formula, space group, case, theory, result, measured
Cs3SbS3, P213, -, HSE06, theoretical band gap 3.5 eV, -
orthorhombic NaPb5, Cmmm, -, r2SCAN, volume 30 Å³/atom, -
hexagonal Na6Pd2As, P-62m, -, "r2SCAN, for the best-conducting or the mean polarisation", energy of the lowest plasmon for the best-conducting or the mean polarisation 5.66 eV, -
orthorhombic Hg(NH2)F, Pmma, -, HSE06+D3, theoretical band gap 4.9 eV, -
PbGa2SiS6, P1, -, r2SCAN+rVV10, formation energy -0.8 eV/atom, -
monoclinic Sr2Mg7As6, P2/m, -, r2SCAN+rVV10, volume 24 Å³/atom, -
cubic LaH3, -, -, r2SCAN, density 5.45 g/cm³; energy above competing phases -30 meV/atom, density = 5.28 g/cm³ (fcc)
orthorhombic Rb2ScInO4, Pmma, -, r2SCAN, density 5.43 g/cm³; energy above competing phases 20 meV/atom; cohesive energy 4.73 eV/atom, -
monoclinic Sr3Ru(CN)4, Cm, -, r2SCAN, electronic permittivity 5.36, -
tetragonal PaTcBN, P4/nmm, -, r2SCAN, volume 13 Å³/atom, -
monoclinic PdSeS, P2_1/c, temperature: 300, Boltzmann equation in r2SCAN+rVV10, mean lattice thermal conductivity at 300 K by the Boltzmann equation in r2SCAN 11.48 W/(m K); lattice thermal conductivity in its worst direction at 300 K by the Boltzmann equation in r2SCAN 1.61 W/(m K); share of the lattice thermal conductivity that is tunnelling between modes at 300 K by the Boltzmann equation in r2SCAN 1 %, -
RbNaSe, P4/nmm, -, the Wannier-Mott model (on r2SCAN's masses and permittivity), binding energy of the exciton by the Wannier-Mott model 0.226 eV; radius of the exciton by the Wannier-Mott model 8.9 Å, -
monoclinic PbCN2, P2_1/m, -, r2SCAN+rVV10, mean electron effective mass 0.42 m_e, -
cubic K2CaMgH6, Fm-3m, -, r2SCAN, density 1.65 g/cm³; energy above competing phases 32 meV/atom; cohesive energy 2.37 eV/atom, -
tetragonal Cs5ScTe8, I-4, -, r2SCAN+rVV10, formation energy -1.0 eV/atom, -
NH4Cl3, P-42m, -, optB86b-vdW, volume 16 Å³/atom, -
Y4SiSb2Br, Pmmm, -, r2SCAN, volume 28 Å³/atom, -
LaFeN2, P3121, -, r2SCAN, theoretical band gap 1.3 eV, -
tetragonal KMgP, P4/nmm, -, r2SCAN+rVV10, static dielectric constant 10, -
cubic SrTl, Pm-3m, -, r2SCAN+rVV10, formation energy -0.5 eV/atom, -
monoclinic FeSeS, P2_1/c, -, r2SCAN, volume 15 Å³/atom, -
hexagonal Na6ZnO4, P6_3mc, -, G0W0 with spin-orbit coupling, theoretical band gap 4.2 eV, -
orthorhombic Cs2AuF, Cmcm, -, r2SCAN+rVV10, density 6.12 g/cm³; energy above competing phases 24 meV/atom; cohesive energy 3.16 eV/atom, -
rock-salt LuBi, Fm-3m, -, "phonons alone in PBEsol, at 300 K", mean free path of electrons at 300 K 26.3 nm, -